crystal, space group, case, theory, remark, Fermi contact hyperfine constant of ⁷⁵As [MHz], "b(⁷⁵As) (anisotropic hf term, A∥ = a + 2b) [MHz]"
zinc-blende AsGa, "F-43m, cubic", "H–vacancy complex (H_i–Va_Ga), charge 0, spin 1, about Cs symmetry, nucleus: As with 4 Ga at 2.45 to 2.47 Å, 4.04 Å from the atom with the most spin, mean of 2 alike", hybrid DFT (HSE06), the ground state is unsure; the isotropic part lacks core polarization; in a test radical the isotropic part was over 25% off the all-electron value, 6.79, 8.22